Crystal	Symmetry	Case	Method	Remark	Result
gas-phase reaction CH3C(CH2)NC(CH3)NCCH2 → CH3C(CH2)NCCH2 + CH2CNH	-	-	transition-state theory on PBE0-D3(BJ) with Lindemann falloff	the same calculation in ωB97M-V missed its lab check on main-group rates	log10 of the rate constant in s⁻¹ (300 °C, in 100 Pa of N2) -7.3
single W atom on freestanding monolayer h-BN with a divacancy	-	-	r2SCAN+rVV10	not checked against measurements; assumes that the spin changes freely; leaving the opening costs more	barrier to pass through the sheet from where it lands 1.02 eV
amorphous InGaZnO₄	-	O atom (neighbours Ga at 1.84 Å (which has 4 O), Zn at 1.88 Å (4 O), In at 2.16 Å (6 O); 2.37 Å from the defect) at interstitial H (charge 0; as H on metal; nearest metals Zn at 2.0 Å, Ga at 2.3 Å, Ga at 2.5 Å, Zn at 2.6 Å and Zn at 2.7 Å)	r2SCAN	a learned potential made the glass; the structure isn't a minimum in HSE06; this form is never the stable one in HSE06	net s spin on the atom (in its PAW sphere) 0.004 electrons; net p spin on the atom (in its PAW sphere) 0.099 electrons
elementary step CH₃CH(CH₃)OH* + * → CH₃C(CH₃)OH* + H* on Ru(0001)	-	-	harmonic transition-state theory on rev-vdW-DF2	this method missed its lab check on barriers	log10 of the forward rate constant in s⁻¹ (200 °C) 5.4; log10 of the forward rate constant in s⁻¹ (300 °C) 6.7; log10 of the forward rate constant in s⁻¹ (400 °C) 7.6; log10 of the backward rate constant in s⁻¹ (300 °C, per site at unit coverages) 5.4; log10 of the reaction probability per collision from the gas (300 °C) -2.2
Cu2O	Pn-3m	interstitial Si	r2SCAN	-	Bader charge of the Si atom (defect charge +2) 1.06 e; Bader charge of the Si atom (defect charge +1) 0.97 e; Bader charge of the Si atom (defect charge 0) 0.98 e; Bader charge of the Si atom (defect charge -1) 1.02 e
peroxide-type STH defect (q = +2) in a-InGaZnO (In/Ga/Zn = 2/1/1)	-	within a few Å of an O atom contributing to the VBM, initially fourfold coordinated by Zn (1.92, 1.98, 2.09 Å) and In (2.13 Å)	HSE06	a learned potential made the glass; not checked against measurements, and a related check on crystals missed; one site in one model	transition level below conduction band (+2/0) 1.52 eV; transition level above valence band (+2/0) 0.95 eV
gaseous IrBr	-	-	r2SCAN-D4//PBE0-D3(BJ)	spin-orbit coupling is treated only roughly	energy of the broken-symmetry singlet relative to the triplet 35.5 kJ/mol
pristine tantalum (110) substrate	-	Cl atom (bonded to 3 Ta of the surface; Cl-surface Ta 2.52 to 2.72 Å) of reacted AlCl3 (split into Al (on Ta) and 3 × Cl (on Ta)), coverage 0.81 × 10¹⁴ cm⁻²	r2SCAN on r2SCAN+rVV10 geometries	other products may be lower	Bader charge of Cl (ground state) -0.73 e; Bader charge of Cl (with the core hole, counting its charge) -0.18 e; adsorbate's gain of Bader electrons with the core hole (which overstates the charge transfer) 0.49
hydroxylated m-ZrO₂(1̄11) surface (4.5 bridging OH/nm²)	-	reaction O-H* + Ru(tmm)(CO)3 → O-Ru(CO)3(tmm·H)* (Ru(tmm)(CO)3 = tricarbonyl(trimethylenemethane)ruthenium) at a full inhibitor layer of trimethoxy(propyl)silane (bound by Si(nPr)(OMe)3 + H* → SiC5H13O2* + CH4O; 2.3 per nm²), less one molecule per cell,, surface cell area 1.33 nm²	optB88-vdW//r2SCAN+rVV10	not checked against measurements	reaction energy (from the separated reactants to the adsorbed products) -0.53 eV
zinc-blende SiGe	-	Mnᵢ, ordered compound, not a random alloy, M_tot(q = +2) = 5 μB, M_tot(q = +1) = 4 μB	r2SCAN	the carrier changes its orbital on the way; such barriers missed their lab check, and real ones can be far lower	Marcus capture barrier (electron capture at charge +2) 1.54 eV; classical capture barrier from the configuration-coordinate curves (hole capture at charge +1) 0.00 eV; Marcus capture barrier (hole capture at charge +1) 0.00 eV
fluorinated β-Ga₂O₃(010) with 11.6×10¹⁴ F/cm²	-	reaction Ga* + 3 F* + 2 CH3COOH(g) → Ga vacancy + GaF(CH3COO)2(g) + 2 HF(g) at a top Ga atom (originally bonded to 3 F and 2 O), 1.37 nm² supercell	r2SCAN+rVV10	this method missed its lab check on which materials etch; the surface is metastable, as it has a lower form	overall reaction energy per atom removed 4.20 eV
reaction Si2H6* → 2 SiH3* on Si-terminated tetragonal MoSi2(112) precovered with 7.3 O per nm²	-	supercell area of 1.24 nm²	rev-vdW-DF2	this method missed its lab check on clean surfaces' barriers; the layer has a lower arrangement that the search missed; the surface itself rearranges; counts from the reactant's rearranged layer; may include a further rebuilding of the surface; DFT didn't follow the whole path	energy of the transition state less that on the clean surface, both relative to the gas -0.22 eV
adsorbed HI on ε-TaN(101̄1) (N termination)	-	-	rev-vdW-DF2	this method missed its lab check on binding energies; some starts fell apart, so it may be short-lived	harmonic free energy of adsorption at 10 Pa (200 °C) -0.03 eV; harmonic free energy of adsorption at 10 Pa (300 °C) 0.19 eV; harmonic free energy of adsorption at 10 Pa (400 °C) 0.41 eV
Sr-doped polar orthorhombic ZrO₂ (Pca2₁) with Sr on 3.12% of cation sites and charge-compensating vacancies on 1.56% of O sites	-	Zr₃₁SrO₆₃ SQS (one configuration), (001) film, in-plane strain -2% biaxial, single domain, long axis labelled 1, polarization axis labelled 3 with its sense taken from the fluorite parent	r2SCAN	not checked against measurements	piezoelectric constant e31 -0.85 C/m²; piezoelectric constant e32 -2.01 C/m²; piezoelectric constant e15 -0.08 C/m²; piezoelectric constant e24 0.76 C/m²
aqueous-phase Si–O bond scission in the SiO₂ model cluster Si(OH)F₂-OSiH₃ by H2O with the assistance of F⁻	-	3 additional explicit water molecules, 1 M etchant, associative mechanism	B3LYP-D4/C-PCM	this method missed its lab check	Gibbs energy rise at 25 °C (between the two points that set ωB97M-V's barrier) 45.9 kJ/mol
clean (1̄11) face of HfO₂ in the monoclinic phase	-	surface Hf atom (bonded to 6 O, and to F of the adsorbate; 0.9 Å below the adsorbate-free surface's top heavy atom; one of 2 alike) beside reacted hexafluorobutadiene (split into C4F5 (on Hf and O) and F (on Hf)), coverage 0.76 × 10¹⁴ cm⁻²	r2SCAN ΔSCF on r2SCAN+rVV10 geometries	its lab check passed, but had no case like this; other products may be lower; less sure for a transition metal in a compound	core-level Hf 4f7/2 binding-energy shift (relative to the substrate's own line) 0.16 eV; initial-state part of the Hf 4f7/2 shift (relative to the substrate's own line) -0.09 eV; final-state (screening) part of the Hf 4f7/2 shift (relative to the substrate's own line) 0.25 eV